DFT results

1. MgTa2O6 (space group Pbcn), gap: HSE06, wavelength: 800, thickness: 500: r2SCAN computed Kane energy EP of the lowest direct interband transition 0.02 eV
2. monoclinic LaP₇ (space group P2₁/c, No. 14): r2SCAN computed Kane energy EP of the lowest direct interband transition 0.06 eV
3. orthorhombic Cs₂NaNbSe₄ (space group Fddd, No. 70): r²SCAN+rVV10 computed Kane energy EP of the lowest direct interband transition 0.01 eV
4. orthorhombic Zr₃N₄ (space group Pnma, No. 62): r2SCAN computed Kane energy EP of the lowest direct interband transition 0.00 eV
5. Sb2TeSe2 (space group R3m): r2SCAN computed Kane energy EP of the lowest direct interband transition 2.45 eV
6. monoclinic SbS₂ (space group P2₁, No. 4): r²SCAN+rVV10 computed Kane energy EP of the lowest direct interband transition 1.04 eV, computed absorption onset relative to the band gap 0.10 eV
7. orthorhombic SiAs₂ (space group Pnma, No. 62): r²SCAN+D4 computed Kane energy EP of the lowest direct interband transition 0.01 eV
8. orthorhombic Ag₃TaTe₂Se₂ (space group Cmm2, No. 35): r²SCAN+rVV10 computed Kane energy EP of the lowest direct interband transition 0.00 eV